{"formula": "Zr3Rh2AuAl3", "sg": "P-62m", "xc": "r2SCAN", "remark": "metallic, and in good metals electrons carry most of the heat", "electronic thermal conductivity κe at 300 K estimated using the Wiedemann-Franz law [W/(m K)]": 24, "Pugh's ductility index (B/G)": 2.19, "longitudinal wave velocity [km/s]": 5.60, "transverse acoustic velocity [km/s]": 2.98, "Debye velocity [km/s]": 3.33, "ΘD [K]": 381, "minimum lattice thermal conductivity [W/(m K)]": 0.95}
{"formula": "CsIn2WF8", "sg": "P-1", "xc": "r2SCAN+U shifted to the HSE06 gap", "calculated offset of the absorption onset above the band gap [eV]": 0.14, "photon energy at which the direct absorption coefficient reaches 10 μm⁻¹ [eV]": 0.88, "optical absorption coefficient for vertical transitions at a wavelength of 589 nm [per μm]": 0.99, "ideal solar cell efficiency η (thickness L = 0.5 μm, direct absorption) [%]": 19.1}